Computed values

Ba6Br3NPt2 (C2/m, No. 12) by r2SCAN+rVV10 → plasma frequency 1.08 eV, rms Fermi velocity 1.86 ×10⁵ m/s, resistivity times mean free path 83.7 ×10⁻¹⁶ Ω m², lowest plasma frequency 0.98 eV, highest plasma frequency 1.20 eV, resistivity times mean free path along best axis 68.5 ×10⁻¹⁶ Ω m²
CCo2Nd2Si (Immm, No. 71) by r²SCAN → states at the Fermi level per eV per atom of its element (Nd 5d) 0.36, states at the Fermi level per eV per atom of its element (Co 3d) 0.41, states at the Fermi level per eV per atom of its element (Si 3p) 0.21, states at the Fermi level per eV per atom of its element (C 2p) 0.18
AuSi (C2/m, No. 12) by r²SCAN → electrons per atom (filled shells, Au 5d) 9.6, band centre from the Fermi level (filled shells, Au 5d) -5.39 eV, electrons per atom (filled shells, Si 3p) 2.9, band centre from the Fermi level (filled shells, Si 3p) -4.21 eV
Ca5In2P6 (Pbam) by r²SCAN → elastic constant (C44) 34.9 GPa, elastic constant (C55) 27.7 GPa, elastic constant (C66) 40.8 GPa